Formula  Space group  Case  Method  Remark  Result
monoclinic HfO2  P21/c  Ti on Hf's site next to interstitial N, charge -1, on the O site with 3 Hf at 2.04 to 2.14 Å  DFT-r2SCAN  -  Bader charge of O (one atom 3.7 Å from the defect's centre) -1.29 e; Bader charge of Hf (one atom 4.7 Å from the defect's centre) 2.64 e
(101)-oriented α-cristobalite SiO₂ with a single-silanol surface concentration of 4.9 × 10¹⁴ cm⁻²  -  surface O atom (bonded to Si, and to Zr of the adsorbate; 0.4 Å below the adsorbate-free surface's top heavy atom) beside reacted Zr(OiPr)4 (turned into C12H29O4Zr (with H from the slab, on O)), adsorbed at a surface density of 0.61 × 10¹⁴ per cm²  r²SCAN on r²SCAN+rVV10 geometries  other products may be lower  Bader charge of O (ground state) -1.53 e; Bader charge of O (with the core hole, counting its charge) -0.86 e